Q: What does r²SCAN+rVV10 give for the etch step (*N)2(*NH)SiCl + HF(g) + NH3(g) → (*N)2SiClF + *NH2 + NH3(g) (HF breaking the Si-N back bond (to *NH), with NH3 as the proton's relay) on β-Si3N4(0001) (Cl: 6.0 nm⁻², NH: 6.0 nm⁻²) (1.50 nm² cell) (remark: not checked against measurements)?
A: The co-adsorption energy of both molecules before reaction (negative if bound) is -1.05 eV.

Q: What does r²SCAN+rVV10 give for the reaction O-H* + GeCl4 + H2O → O-GeCl3* + HCl + H2O (first ligand exchange) on OH-terminated α-cristobalite SiO2(101) with 4.9 OH nm⁻² as single silanols (1.63 nm² cell) (remark: not checked against measurements)?
A: The co-adsorption energy of both molecules before reaction (negative if bound) is -1.27 eV, the reaction energy (from the separated reactants to the separated products) is 0.10 eV, the reaction energy (from the separated reactants to the separated products, at the best site found) is 0.00 eV, the reaction energy (from the separated reactants to the adsorbed products, before desorption) is -0.71 eV and the desorption energy of both gaseous products is 0.81 eV.